First-principles data

Within r²SCAN, intermetallic MgHf2Rh2 in P4/mbm, No. 127 is found to have an elastic modulus c11 of 182 GPa, an elastic modulus c12 of 131 GPa, an elastic modulus c13 of 104 GPa, an elastic modulus c33 of 249 GPa, an elastic modulus c44 of 44.5 GPa and an elastic modulus c66 of 53.1 GPa.
ordered Zr1.5Ti0.5Rh in P4mm, No. 99 was studied in r²SCAN, where its elastic modulus c11 equals 217 GPa, its elastic modulus c12 equals 119 GPa, its elastic modulus c13 equals 115 GPa, its elastic modulus c33 equals 192 GPa, its elastic modulus c44 equals 66.6 GPa and its elastic modulus c66 equals 55.7 GPa.